r2SCAN+rVV10 gives a single Fe adatom on bare WC(0001), ending in W a shortest adatom–W bond length at the global-minimum site of 2.54 Å, a Δz from the clean surface's topmost atom, at the most stable binding site of 1.88 Å, a Bader charge at the most stable site of 0.01 e and a size of the adatom's Hirshfeld spin moment at its lowest-energy binding site of 2.98 μ_B. r2SCAN+rVV10 predicts that a single germanium atom on the (100) face of tungsten (remark: the slab's magnetism may be an artefact) has an adatom–W bond length (shortest) at the lowest-barrier diffusion transition state of 2.51 Å, a height above the topmost atom of the clean surface at the saddle point of the lowest-barrier hop of 1.83 Å, a q_Bader at the saddle point of the easiest hop of -0.36 e and a magnitude of the adatom's Hirshfeld spin moment at the transition state of the lowest-barrier hop of 0.00 μ_B.